BaSrIrO4 in Cmcm, No. 63
functional: SevenNet-l3i5 (machine-learned potential)
remark: doubtful: the cell and its end members may not have kept one structure
ΔE_mix vs. I4/mmm Ba2IrO4 and I4/mmm Sr2IrO4: 14.99 meV per atom

Ta5Mo3 in P4/mmm, No. 123
functional: EAM (force field)
Hill-averaged shear modulus G_H: 80.99 GPa
VRH-averaged elastic modulus E: 215.2 GPa
elastic stiffness c11: 289.5 GPa
elastic stiffness c12: 168.8 GPa
elastic stiffness c13: 166.2 GPa
elastic stiffness c33: 304.8 GPa

Ti2MnIn in P4/mmm, No. 123
functional: r2SCAN meta-GGA
density of states within about 0.4 eV of the Fermi energy: 0.524 states/eV per atom

Ti3Co2 in P4/mmm, (110) surface, 8.3 Å film
functional: PET-OMat-S (machine-learned potential)
surface energy σ: 1.64 J m-2

Ba3Pt7B2 in C2/m, Ga substituting for B, 1 in 6
functional: r2SCAN meta-GGA
density of states within about 0.4 eV of the Fermi energy: 0.278 states/eV per atom

Zr3S4Te2 in P3m1, neutral Zr vacancy (site 2 of 3), 36-atom cell, from the pure elements
functional: rev-vdW-DF2
remark: doubtful: it includes the strain energy of another functional's geometry
formation enthalpy: 4.85 eV

MnTi3C2As2 in P3m1, No. 156, neutral Ti vacancy (site 2 of 3), 32-site supercell
functional: r2SCAN meta-GGA
average outward displacement of the defect's nearest neighbors: 0.113 Å
max. displacement of host atoms: 0.113 Å

Sc2Ti2Sn2O in I4/mmm, No. 139, neutral O vacancy, 35-site supercell
functional: r2SCAN meta-GGA
density of states within about 0.4 eV of the Fermi energy: 0.882 states/eV per atom

CaB2C2 in I4/mcm, (100) surface, 8.0 Å film
functional: GAM
ionisation energy: 4.93 eV

(1 1 0) Sc4AgZn surface in P4/mmm, No. 123, d_slab = 9.2 Å
functional: HSEsol
density of states within about 0.2 eV of the Fermi energy: 0.733 states/eV per atom

(10-10) Y3NiGa3Si2 surface in P-62m, No. 189, d_slab = 5.9 Å
functional: DFT-LDA
work function φ: 3.57 eV

BaSnNb2O8 in C2/m, (100) surface, 4.5 Å film
functional: HSE03
EA: 3.79 eV